Simulation summary

Q: What does DFT (r2SCAN) give for BaPCl (space group Cc) (-1% biaxial strain in the (001) plane)?
A: The distance from chlorine to the furthest atom in its first coordination sphere is 2.248 Å and the perpendicular strain ε_⊥ along the (001) normal is 0.904 %.

Q: What does PET-MAD-S 1.6 (machine-learned potential) give for Al2CuPd (space group P-3m1, No. 164)?
A: The volume per atom is 15.9 Å³ per atom.

Q: What does DFT (r2SCAN) give for Hf2SrBaO6 (space group P4/mmm, No. 123)?
A: The lattice parameter a is 4.134 Å, the cell parameter along the c axis is 8.268 Å, the density ρ is 7.965 g/cc, the average nearest-neighbor distance is 2.229 Å, the min. Hf–1NN distance is 2.040 Å and the distance from hafnium to the furthest atom in its first coordination sphere is 2.094 Å.

Q: What does DFT (PBEsol) give for AuPdSn2 (space group P-3m1)?
A: The DOS near E_F (about ±0.2 eV) is 0.336 states/eV per atom and the Fermi-surface average of v_F is 10.14 10⁵ m/s.

Task: estimate the DFT (PBE) result for rock-salt RbBr (space group Fm-3m) (+2% biaxial strain in the (001) plane, other dimensions held).
Answer: average electron effective mass 0.38 mₑ

Task: estimate the r2SCAN+D3(BJ) result for Mo3NbC2N2 (space group P3m1, No. 156) (+2.4% biaxial strain in the (0001) plane).
Answer: computed band-gap energy 0.00 eV

In the lab, LiNbO3 (R3c) shows a formation enthalpy of -1365.2 kJ/mol (hexagonal, 298 K).
Q: What does MACE-MPA-0 (machine-learned potential) give for ferroelectric LiNbO3 (space group R3c) (started as Cc)?
A: The ΔH_f is -2.64 eV per atom.

Task: estimate the PET-MAD-S 1.6 (machine-learned potential) result for NiRb2Te2 (space group Immm, No. 71) (+3% shear strain between [100] and [010]).
Answer: energy relative to the unstrained structure 1.710 meV/atom and τ_shear 0.544 GPa

Task: estimate the DFT (LDA) result for a 2D slab of Sn2WS6.
Answer: computed band-gap energy 0.00 eV

Task: estimate the DFT (PBEsol) result for LiMg14Ti (space group Amm2).
Answer: net magnetization 0.04 μB/atom

Q: What does DFT (r2SCAN) give for CdMoTa2 (space group Fm-3m, No. 225) (remark: without LO-TO splitting)?
A: The top zone-centre optical mode is 200 cm^-1.

Task: estimate the DFT (PBEsol) result for Ge2N2O (space group Cmc21, No. 36).
Answer: average electron effective mass 0.32 mₑ

Q: What does DFT (PBE) give for Al3P2As (space group P3m1) (-1.5% uniaxial strain along [1-100])?
A: The energy relative to the unstrained structure is 1.802 meV/atom and the uniaxial normal stress (compression negative) is -1.765 GPa.

Task: estimate the hybrid DFT (HSE06) result for a 2D slab of CdF2 (+1% biaxial strain in its plane).
Answer: computed direct band gap 5.884 eV

Q: What does rigid-ion Morse (force field) give for GeSi3O8 (space group C2/m, No. 12) (+1.5% biaxial strain in the (100) plane)?
A: The energy relative to the unstrained structure is 6.962 meV/atom and the direction-averaged in-plane stress σ_ip (positive for tension) is 8.529 GPa.

Task: estimate the GW (G0W0 from PBEsol) result for Ga3AlP4 (space group Pmm2) (-3% uniaxial strain along [001]).
Answer: computed band-gap energy 1.79 eV

Task: estimate the DFT (PBE) result for RuMoRbAs2 (space group I-4m2, No. 119) (+1.6% uniaxial strain along [110]).
Answer: volume per atom 23.6 Å³ per atom

Task: estimate the TPSS result for SnSiO4 (space group P21/c, No. 14) (+1% uniaxial strain along [100]).
Answer: average electron effective mass 0.28 mₑ

Task: estimate the DFT (PBEsol) result for MgZn5O6 (space group C222) (+3% uniaxial strain along [001]).
Answer: distance from magnesium to the furthest atom in its first coordination sphere 1.970 Å and average lateral strain -1.288 %

Q: What does LAK give for Mo7TaN8 (space group P3m1, No. 156)?
A: The DOS near E_F (about ±0.4 eV) is 0.419 states/eV per atom.

Q: What does rev-vdW-DF2 give for TiZrSn2O6 (space group Pmm2, No. 25) (remark: doubtful)?
A: The average electron effective mass is 0.52 mₑ.

Q: What does DFT (r2SCAN) give for HfAl2MgO6 (space group P-3m1, No. 164) (remark: doubtful)?
A: The average electron effective mass is 1.69 mₑ.

Task: estimate the PET-OMAD-S+D3(BJ) (machine-learned potential) result for Sc6GaN7 (space group R-3m).
Answer: lowest zone-centre optic mode frequency (negative when imaginary) 89.70 cm^-1

Task: estimate the DFT (PBE) result for TaLaBa2O6 (space group R-3, No. 148) (+4.5% biaxial strain in the (0001) plane).
Answer: lattice parameter a 6.465 Å, cell parameter along the c axis 14.40 Å, density ρ 6.600 g/cc, average nearest-neighbor distance 2.245 Å, min. Ta–1NN distance 2.041 Å and distance from tantalum to the furthest atom in its first coordination sphere 2.041 Å